Formula & Space group & Method & Remark & Formation energy per atom [eV per atom] \\
\hline
TaIrCo2 & P4/mmm & PET-OMat-S (machine-learned potential) & - & -0.4 \\
Pt2Sn3 & P6_3/mmc & PET-OMAD-S (machine-learned potential) & - & -0.5 \\
BiSbSe3 & R3m & LDA & doubtful: it includes the strain energy of another functional's geometry & -0.3 \\
Be4TiV & F-43m & GGA-PBE & doubtful: it includes the strain energy of another functional's geometry & -0.2 \\
Sc2InN3 & P2_1/m & GGA-PBEsol & - & -1.3 \\
CdIn & P4/nmm & PBE+D3 & doubtful: it includes the strain energy of another functional's geometry & 0.0 \\
Mg2Ge2AsP3 & C2 & LAK & doubtful: it includes the strain energy of another functional's geometry & -0.4 \\
WTi3Se5Te3 & P3m1 & rVV10 & - & -0.6 \\
InGa5Te6 & Cm & PBE+D3(BJ) & - & -0.3 \\
Cr2PAs & Pmn2_1 & PET-OMat-S (machine-learned potential) & - & -0.3 \\
Mg2Zn4S3Te3 & Cm & GGA-PBEsol & - & -0.7 \\
YLuO3 & C2/m & r²SCAN & - & -3.8 \\
SnPb2Se2Te & Immm & r²SCAN & doubtful: it includes the strain energy of another functional's geometry & -0.5 \\
Zn5S4Te & I-4m2 & r2SCAN+D3(BJ) & doubtful: it includes the strain energy of another functional's geometry & -0.9 \\
IrPtSi2 & P2_1/m & SevenNet-0 (machine-learned potential) & - & -0.7 \\
MgCd4HgSe6 & Cm & SevenNet-0 (machine-learned potential) & - & -0.7 \\